At the r2SCAN level, Sb diffusing by the vacancy mechanism in Nb (Im-3m, cubic) (occupying the Nb lattice site, associated with a missing Nb atom) (remark: not checked against measurements) shows a migration energy for three-dimensional diffusion of 0.79 eV, a highest transition-state energy among the impurity hops, referenced to the ground-state impurity–vacancy complex of 0.76 eV and an impurity–vacancy binding energy (positive if attractive) of 0.41 eV.
According to RPBE on r2SCAN geometries, Cd migration by the vacancy mechanism in Os (P63/mmc) (on Os's site, paired with a vacancy of Os) (remark: not checked against measurements) has a migration energy in the (001) plane of 3.00 eV, an E_m (3D), upper bound of 3.16 eV, a highest transition-state energy among the impurity hops, referenced to the ground-state impurity–vacancy complex of 1.13 eV and an impurity–vacancy binding energy (positive if attractive) of 0.65 eV.